Computed values

r2SCAN run on rhombohedral Mn3MoO6 in R-3 (remark: doubtful: the gap is so narrow that the bands may be inverted) finished: hole eff. mass (directional harmonic avg.) = 1.488 m_e
r2SCAN run on tetragonal CaSc2Pt3 in P4/mmm, under uniaxial strain of +3% in the [001] direction, other dimensions fixed finished: theoretical band gap = 0.0 eV
r2SCAN run on tetragonal Au4Zn2Al in I4/mmm, +1.6% (001) biaxial strain finished: density of states within about 0.2 eV of the Fermi energy = 0.281 states/eV per atom, average in-plane stress (tensile positive) = 0.926 GPa
PBEsol run on Mo3Ru4Co in Cmm2 (remark: without LO-TO splitting) finished: highest-frequency Γ mode without LO–TO splitting = 223 cm-1
PBEsol+DMFT run on cubic Fe3NiN4 in P-43m finished: theoretical band gap = 0.0 eV
PET-MAD-S 1.6 (machine-learned potential) run on tetragonal ordered In0.75Ga0.25Sb in P4/mmm finished: bulk modulus = 53 GPa
r2SCAN run on trigonal Ba3SrRh2O9 in P-3m1, at 1.5 gigapascals finished: cell volume per atom = 15 A^3/atom
PBEsol run on rhombohedral NbW2Mo3Co7 in R3m, -1.2% (0001) biaxial strain finished: density of states within about 0.4 eV of the Fermi energy = 1.173 states/eV per atom, spin polarization near the Fermi level = -3.56 %, maximum local spin moment = 0.693 Bohr magnetons, E(ε) − E(0) = 7.232 meV atom⁻¹, average in-plane stress (tensile positive) = -7.455 GPa
vdW-DF-cx run on trigonal Hf3S5Te in P3m1, +2.4% (0001) biaxial strain finished: density of states within about 0.2 eV of the Fermi energy = 0.221 states/eV per atom
SOGGA run on RbKNaAs in P63mc (remark: doubtful: the gap is so narrow that the bands may be crossed or inverted) finished: theoretical band gap = 0.1 eV
HSE06+D3(BJ) run on monoclinic C10H2I2O2S2 in P2_1/c, at 6 gigapascals finished: theoretical band gap = 0.8 eV
r2SCAN run on tetragonal Cs2MoF5 in P4/mmm finished: total magnetic moment per atom = 0.0 μB per atom